DFT results

With harmonic transition-state theory on r2SCAN+rVV10//rev-vdW-DF2, we obtain for the reaction CH3CHCH2* → CH3CHCH* + H* on Ru(0001) (remark: the same calculation in rev-vdW-DF2 missed its lab check on barriers) a decadic logarithm of the forward rate coefficient in s⁻¹ at 200 °C of 11.6, a decadic logarithm of the forward rate coefficient in s⁻¹ at 300 °C of 11.9, a decadic logarithm of the forward rate coefficient in s⁻¹ at 400 °C of 12.1, a base-10 logarithm of the per-site reverse rate constant in s⁻¹ at 300 °C and unit coverages of 7.4 and a log10 of the reactive sticking probability at 300 °C of 0.0.
Calculations on an isolated slab with 6 metal-atom layers built from bulk ferroelectric Pca21 Hf₀.₅Zr₀.₅O₂ in the (001) orientation (slab with 1 O replaced per side in a 26 Å² cell (2 F per replaced atom), c as the polar axis, Hf planes alternating with Zr planes, positive/negative faces defined as cut) with r2SCAN+rVV10 (remark: not checked against measurements; the film left that phase as it relaxed, and what it became depends on the search) yield a mean cation Bader charge QB in cation layer 1 from the positively polarised surface of 2.68 e, a mean cation Bader charge QB in cation layer 2 from the positively polarised surface of 2.66 e, a mean cation Bader charge QB in cation layer 3 from the positively polarised surface of 2.66 e, a mean cation Bader charge QB in cation layer 4 from the positively polarised surface of 2.66 e, a mean cation Bader charge QB in cation layer 5 from the positively polarised surface of 2.66 e and a mean cation Bader charge QB in cation layer 6 from the positively polarised surface of 2.68 e.
Calculations on β-Ga₂O₃ (space group C2/m) doped with 6.3×10²⁰ cm⁻³ Mo substituting for 1.67% of the Ga (periodic supercell, dopant charge state q = 0, site next to 6 O, undoped r2SCAN cell parameters, SOC not included) with LAK on r2SCAN geometries (remark: not checked against measurements) yield a ΔEV on doping (host-core aligned) of -0.013 eV, a spectral weight retained by the valence band edge of 99 %, a Mo-projected weight of the valence-band edge of 0.0 %, a minority-spin VBM minus majority-spin VBM of 0.008 eV, a CBM shift upon doping, with host-core alignment of 0.055 eV and a spectral weight retained by the conduction band edge of 98 %.
With r2SCAN+rVV10, we obtain for antipolar orthorhombic (Pbca) HfO2 with La on 6.25% of the cation sites and W on 3.12% of the cation sites (stress-free, one quasi-random Hf29La2WO64 cell) an average volume per cation of 33.55 Å3.
With a collision-limit estimate on ωB97M-V//PBE0-D3(BJ), we obtain for the gas-phase reaction [Mo(OEt)5]2 → 2 Mo(OEt)5 (remark: not checked against measurements; a ground state's spin is unsure) a log10 k∞ (s⁻¹), upper bound, 200 °C of 6.5, a log10 k∞ (s⁻¹), upper bound, 300 °C of 9.1 and a log10 k∞ (s⁻¹), upper bound, 400 °C of 10.9.
Calculations on C_O in cubic perovskite SrTiO₃ with DD-RSH-CAM yield an E(2-/4+) - E_VBM of 3.27 eV and an E_CBM - E(2-/4+) of 1.00 eV.
Calculations on IrAl₃ [P6₃/mmc, no. 194] with rev-vdW-DF2 (remark: not checked against measurements) yield a ΔGf(200 °C), harmonic approximation of -0.635 eV/atom, a ΔGf(300 °C), harmonic approximation of -0.632 eV/atom and a ΔGf(400 °C), harmonic approximation of -0.629 eV/atom.
Calculations on Ti(CH3)2Cp2 adsorbed on Si-terminated C54-TiSi2(111) precovered with 8.8 Si per nm² (1.82 nm² cell) with r2SCAN+rVV10//rev-vdW-DF2 (remark: the same calculation in rev-vdW-DF2 missed its lab check on clean surfaces; a pose with a barely broken bond is lower; an adsorbed state may be short-lived; the search may have missed a lower arrangement of the layer) yield an energy of adsorption (negative = exothermic) of -0.69 eV and a ΔE_ads relative to the clean surface (positive = weaker adsorption) of 0.02 eV.